DFT results

| Formula | Space group | Functional | G_Hill [GPa] | VRH-averaged elastic modulus E [GPa] | Poisson's ratio from the Hill-averaged bulk and shear moduli | Longitudinal sound velocity vl (polycrystalline) [km/s] | vt (polycrystal) [km/s] | ΘD (elastic) [K] |
|---|---|---|---|---|---|---|---|---|
| K2AgCl | Cmcm | DFT (r2SCAN) | 7.75 | 19.77 | 0.276 | 3.035 | 1.689 | 173.1 |
| MnCo5Tl6 | Cmmm | PET-OMat-S (machine-learned potential) | 26.01 | 72.51 | 0.394 | 3.358 | 1.406 | 185.7 |